Simulation summary

crystal  space group  theory  remark  ΔH_f [eV atom⁻¹]
Cr2HfTaC2N2  C2/m  HSE06  -  -0.7
Ca2RuCu3O6  C2/m  PBEsol  -  -1.5
H2Ca2O3  P-3m1  LDA  -  -2.6
Hf3Sn  P63/mmc  r2SCAN  -  -0.2
ZnBi2O6  Pnnm  r2SCAN  -  -1.0
Ta2W3Ru4  P-3m1  PBEsol  -  0.1
BaLa2FeO6  R-3  LDA  doubtful: it includes the strain energy of another functional's geometry  -2.8
C12H24P2Te2  P-1  PET-OMAD-S+D3(BJ) (machine-learned potential)  -  -0.1